{"formula": "polar orthorhombic (Pca21) HfO₂ with Sc on 12.5% of the cation sites and compensating vacancies on 3.12% of the O sites", "case": "ε_biax = -2%, (111) film, one Hf₂₈Sc₄O₆₂ SQS, monodomain, axes: 1 long, 3 along P (P = 0 in fluorite)", "xc": "r²SCAN", "remark": "not checked against measurements", "elastic constant C11 [GPa]": 396, "elastic constant C22 [GPa]": 416, "elastic constant C33 [GPa]": 412, "elastic constant C23 [GPa]": 143, "elastic constant C13 [GPa]": 125, "elastic constant C12 [GPa]": 162}
{"formula": "polar Pca2₁ phase of Hf₀.₅Zr₀.₅O₂ with 12.5 cat.% Te", "case": "mechanically free, single Hf₁₄Zr₁₄Te₄O₆₄ SQS, monodomain, long axis as 1, polarization as 3, sign of P taken from the fluorite reference", "xc": "LDA", "remark": "not checked against measurements", "elastic constant C11 [GPa]": 378, "elastic constant C22 [GPa]": 363, "elastic constant C33 [GPa]": 357, "elastic constant C23 [GPa]": 131, "elastic constant C13 [GPa]": 128, "elastic constant C12 [GPa]": 166}